Simulation summary

formula & symmetry & case & method & remark & result \\
\hline
Ge$_2$Y$_2$Te$_5$ & P-3m1, no. 164 & - & r²SCAN & - & directionally averaged hole effective mass (harmonic mean) 0.857 mₑ \\
Mg5Se2Te3 & Cm & - & WC & doubtful & directionally averaged hole effective mass (harmonic mean) 0.478 mₑ \\
BaCaTi$_2$O$_6$ (barium calcium titanium oxide) & Fm-3m, no. 225 & (111) in-plane biaxial strain of +1.5%, no out-of-plane cell relaxation & GGA-PBEsol & doubtful: the result may have an error that comes from the set-up or the analysis & directionally averaged hole effective mass (harmonic mean) 1.238 mₑ \\
K$_3$MoI$_6$ (potassium molybdenum iodide) & Fm-3m, no. 225 & - & GGA-PBEsol & - & directionally averaged hole effective mass (harmonic mean) 1.987 mₑ; largest local magnetic moment (spin contribution) 2.955 μB \\
Rb$_2$PtS$_2$ (rubidium platinum sulfide) & Immm, no. 71 & -3.6% strain along the [100] axis, no transverse cell relaxation & GGA-PBE & - & directionally averaged hole effective mass (harmonic mean) 1.343 mₑ; energy relative to the unstrained structure 13.44 meV atom⁻¹; uniaxial tensile stress (negative in compression) -4.393 GPa \\
In$_2$Ga$_3$AlN$_6$ (indium gallium aluminum nitride) & Cm, no. 8 & biaxial ε$_∥$ = +0.75%, (100) plane & GGA-PBEsol & - & directionally averaged hole effective mass (harmonic mean) 0.296 mₑ; energy relative to the unstrained structure 1.432 meV atom⁻¹; average in-plane normal stress (+ tensile, − compressive) 2.570 GPa \\
GeSiN$_2$O & Cm, no. 8 & +1% axial strain in the [010] direction & DFT-LDA & doubtful & directionally averaged hole effective mass (harmonic mean) 2.598 mₑ \\
β-NaS & - & biaxial ε$_∥$ = -1.5%, (11-20) plane & PBE+D3 & doubtful & directionally averaged hole effective mass (harmonic mean) 0.933 mₑ \\
TaLi$_2$SbO$_6$ & R3, no. 146 & - & vdW-DF & doubtful & directionally averaged hole effective mass (harmonic mean) 2.381 mₑ \\
CsGaF$_4$ (cesium gallium fluoride) & I-4m2, no. 119 & - & GGA-PBE & - & directionally averaged hole effective mass (harmonic mean) 5.781 mₑ \\
YTaO$_4$ (yttrium tantalum oxide) & P2$_1$, no. 4 & shear strain of +1.12% between the [001] and [010] directions & GGA-PBEsol & - & directionally averaged hole effective mass (harmonic mean) 1.889 mₑ; energy relative to the unstrained structure 0.368 meV atom⁻¹; shear stress τ 0.899 GPa \\
reidite (ZrSiO$_4$) & I4$_1$/a, no. 88 & - & r²SCAN & - & directionally averaged hole effective mass (harmonic mean) 1.508 mₑ \\